Calculated properties

compound & case & theory & remark & ΔBE(Cl 2p3/2) vs. Cl bonded to Zr in ZrCl$_{4}$(g) [eV] \\
\hline
bare m-HfO$_{2}$($\bar{1}$11) surface & Cl atom (bonded to 2 Hf of the surface) of the adsorbed product of the step ZrCl4 → ZrCl3* + Cl*, adsorbed at an areal density of 0.76/nm² & HSE06 ΔSCF on r2SCAN+rVV10 geometries & not checked against measurements; the product may have lower forms & -2.62 \\